Relaxed structures from a DFT study of Al on Zn's site next to In on Zn's site in ZnSe (F-43m)

They can include metastable forms, forms that only their symmetry keeps from distorting, and reference structures, such as a clean host or a free molecule. Many lattices were held, and may come from another functional. Learned potentials proposed many of the starting structures, and made any amorphous part.

A supercell with the defect (1 Al, 1 In, 32 Se and 30 Zn atoms), relaxed in r2SCAN:
64
Lattice="0 11.333 0 -11.333 0 0 0 0 11.333" pbc="T T T"
Zn -0.004 5.635 0.004
Zn -5.592 5.697 0.017
Zn -5.637 11.283 0.026
Zn -8.445 2.892 0.089
Zn -2.927 2.871 0.051
Zn -8.403 8.306 0.071
Zn -2.734 8.585 0.056
Se -1.26 10.081 1.26
Se -4.271 1.396 1.445
Se -1.435 4.238 1.434
Se -4.201 7.136 1.412
Se -7.092 9.883 1.418
Se -7.02 4.322 1.452
Se -9.939 7.04 1.454
Se -9.783 1.563 1.666
Zn -0.056 8.585 2.735
Zn -2.835 5.694 2.835
Zn -5.643 8.499 2.846
Zn -2.757 11.272 2.757
Zn -5.66 2.839 2.852
Zn -0.052 2.872 2.926
Zn -8.495 5.677 2.883
Zn -8.459 11.283 2.906
Se -4.248 4.276 4.248
Se -1.412 7.136 4.202
Se -4.236 9.939 4.235
Se -7.049 1.409 4.265
Se -1.444 1.397 4.27
Se -9.906 4.256 4.283
Se -7.076 7.123 4.28
Se -9.923 9.882 4.253
Zn -8.475 2.819 5.65
Zn -0.017 5.697 5.593
Zn -2.847 8.499 5.643
Zn -0.027 11.283 5.637
Zn -2.852 2.839 5.66
Zn -5.672 5.674 5.671
Zn -8.505 8.523 5.716
Zn -5.672 11.319 5.671
Se -4.265 1.409 7.048
Se -1.451 4.322 7.021
Se -9.896 7 7.023
Se -9.939 1.407 7.057
Se -7.077 4.229 7.077
Se -4.281 7.123 7.075
Se -1.419 9.884 7.092
Se -7.168 10.034 7.168
Zn -0.089 2.891 8.446
Zn -0.071 8.306 8.402
Zn -5.65 2.819 8.474
Zn -8.508 5.624 8.508
Zn -2.884 5.677 8.495
Zn -5.717 8.522 8.505
Zn -2.908 11.283 8.459
Al -8.716 0.061 8.716
Se -1.667 1.562 9.783
Se -9.751 9.448 9.751
Se -7.057 1.407 9.939
Se -9.923 4.212 9.923
Se -4.283 4.256 9.906
Se -7.023 6.999 9.896
Se -1.453 7.039 9.939
Se -4.254 9.881 9.923
In -10.636 0.649 10.637

A supercell with the defect (1 Al, 1 In, 32 Se and 30 Zn atoms), relaxed in HSE06:
64
Lattice="0 11.333 0 -11.333 0 0 0 0 11.333" pbc="T T T"
Zn -0.004 5.635 0.003
Zn -5.593 5.697 0.021
Zn -5.638 11.282 0.024
Zn -8.442 2.889 0.082
Zn -2.926 2.87 0.054
Zn -8.399 8.309 0.069
Zn -2.724 8.59 0.056
Se -1.25 10.096 1.25
Se -4.273 1.395 1.445
Se -1.435 4.238 1.435
Se -4.198 7.14 1.411
Se -7.09 9.882 1.419
Se -7.023 4.321 1.453
Se -9.939 7.04 1.451
Se -9.785 1.562 1.661
Zn -0.056 8.59 2.725
Zn -2.835 5.695 2.835
Zn -5.642 8.498 2.85
Zn -2.754 11.273 2.754
Zn -5.659 2.84 2.854
Zn -0.053 2.87 2.925
Zn -8.496 5.68 2.887
Zn -8.46 11.281 2.9
Se -4.25 4.278 4.25
Se -1.411 7.14 4.198
Se -4.235 9.941 4.235
Se -7.049 1.405 4.263
Se -1.445 1.396 4.272
Se -9.907 4.253 4.285
Se -7.079 7.126 4.285
Se -9.924 9.882 4.251
Zn -8.473 2.813 5.648
Zn -0.021 5.696 5.593
Zn -2.851 8.497 5.642
Zn -0.025 11.282 5.638
Zn -2.854 2.841 5.659
Zn -5.679 5.673 5.677
Zn -8.509 8.529 5.72
Zn -5.675 11.316 5.675
Se -4.262 1.405 7.049
Se -1.453 4.32 7.024
Se -9.895 6.998 7.024
Se -9.933 1.398 7.064
Se -7.081 4.224 7.081
Se -4.286 7.124 7.078
Se -1.419 9.881 7.09
Se -7.176 10.04 7.176
Zn -0.083 2.888 8.444
Zn -0.069 8.309 8.399
Zn -5.648 2.813 8.473
Zn -8.512 5.623 8.512
Zn -2.888 5.679 8.496
Zn -5.719 8.529 8.508
Zn -2.9 11.281 8.46
Al -8.716 0.062 8.715
Se -9.747 9.458 9.746
Se -1.661 1.561 9.786
Se -7.064 1.398 9.932
Se -9.925 4.206 9.925
Se -4.285 4.253 9.907
Se -7.024 6.998 9.895
Se -1.452 7.04 9.938
Se -4.251 9.881 9.924
In -10.639 0.651 10.639

A supercell with the defect (1 Al, 1 In, 32 Se and 30 Zn atoms), relaxed in PBEsol:
64
Lattice="0 11.333 0 -11.333 0 0 0 0 11.333" pbc="T T T"
Zn -0.008 5.636 0.008
Zn -5.598 5.698 0.018
Zn -5.636 11.283 0.029
Zn -8.454 2.889 0.086
Zn -2.931 2.872 0.052
Zn -8.404 8.316 0.076
Zn -2.733 8.586 0.066
Se -1.257 10.09 1.257
Se -4.271 1.397 1.448
Se -1.437 4.238 1.437
Se -7.025 4.32 1.448
Se -4.203 7.135 1.412
Se -7.089 9.884 1.425
Se -9.943 7.045 1.453
Se -9.778 1.568 1.673
Zn -0.068 8.585 2.733
Zn -2.836 5.694 2.837
Zn -2.757 11.269 2.758
Zn -5.661 2.844 2.853
Zn -0.051 2.872 2.93
Zn -8.497 5.678 2.88
Zn -5.642 8.495 2.851
Zn -8.459 11.285 2.907
Se -4.25 4.278 4.25
Se -1.412 7.134 4.204
Se -9.928 9.882 4.249
Se -4.232 9.936 4.233
Se -7.049 1.411 4.265
Se -1.448 1.398 4.271
Se -9.908 4.26 4.284
Se -7.078 7.119 4.28
Zn -8.476 2.82 5.649
Zn -0.018 5.697 5.599
Zn -2.851 8.494 5.643
Zn -0.03 11.283 5.636
Zn -2.853 2.844 5.661
Zn -5.679 5.671 5.677
Zn -8.517 8.515 5.707
Zn -5.66 11.326 5.659
Se -4.265 1.41 7.048
Se -1.448 4.319 7.025
Se -9.901 7.004 7.032
Se -9.942 1.408 7.057
Se -7.084 4.231 7.084
Se -4.281 7.117 7.077
Se -1.425 9.884 7.089
Se -7.143 10.011 7.142
Zn -0.076 8.315 8.403
Zn -5.649 2.82 8.475
Zn -0.087 2.887 8.455
Zn -8.516 5.626 8.516
Zn -2.881 5.677 8.497
Zn -5.707 8.513 8.516
Zn -2.908 11.285 8.459
Al -8.669 0.037 8.669
Se -9.746 9.464 9.746
Se -1.674 1.566 9.779
Se -7.057 1.409 9.942
Se -9.928 4.212 9.927
Se -4.285 4.259 9.908
Se -7.032 7.004 9.902
Se -1.453 7.045 9.942
Se -4.25 9.881 9.926
In -10.622 0.665 10.622

A supercell with the defect (1 Al, 1 In, 32 Se and 30 Zn atoms), relaxed in RPBE:
64
Lattice="0 11.333 0 -11.333 0 0 0 0 11.333" pbc="T T T"
Zn -0.003 5.628 0.003
Zn -5.579 5.706 0.02
Zn -5.644 11.28 0.026
Zn -8.447 2.884 0.1
Zn -2.936 2.869 0.065
Zn -8.398 8.3 0.08
Zn -2.705 8.61 0.062
Se -1.202 10.142 1.201
Se -1.437 4.237 1.438
Se -7.018 4.331 1.45
Se -4.186 7.155 1.407
Se -7.097 9.882 1.423
Se -4.278 1.389 1.452
Se -9.946 7.037 1.457
Se -9.786 1.56 1.682
Zn -0.063 8.611 2.705
Zn -2.731 11.269 2.732
Zn -2.836 5.698 2.836
Zn -5.64 8.501 2.848
Zn -5.665 2.844 2.856
Zn -0.063 2.87 2.936
Zn -8.495 5.678 2.891
Zn -8.465 11.273 2.914
Se -4.249 4.281 4.249
Se -1.407 7.155 4.186
Se -4.219 9.946 4.218
Se -7.05 1.405 4.265
Se -1.451 1.39 4.278
Se -9.906 4.251 4.287
Se -7.076 7.129 4.284
Se -9.932 9.874 4.258
Zn -0.021 5.706 5.58
Zn -2.849 8.5 5.64
Zn -0.026 11.281 5.645
Zn -8.477 2.808 5.656
Zn -2.855 2.844 5.664
Zn -5.681 5.671 5.678
Zn -8.507 8.525 5.725
Zn -5.66 11.315 5.659
Se -4.264 1.405 7.048
Se -1.45 4.33 7.019
Se -9.895 6.994 7.026
Se -9.938 1.398 7.071
Se -7.083 4.225 7.083
Se -4.286 7.128 7.074
Se -1.423 9.882 7.097
Se -7.164 10.042 7.163
Zn -0.1 2.884 8.449
Zn -0.08 8.299 8.398
Zn -5.655 2.807 8.475
Zn -8.519 5.615 8.519
Zn -2.893 5.678 8.495
Zn -5.726 8.524 8.506
Zn -2.915 11.273 8.465
Al -8.701 0.039 8.701
Se -9.748 9.446 9.747
Se -1.682 1.559 9.787
Se -7.07 1.397 9.937
Se -9.927 4.195 9.928
Se -4.287 4.249 9.907
Se -7.026 6.995 9.895
Se -1.457 7.036 9.946
Se -4.257 9.872 9.931
In -10.634 0.651 10.634
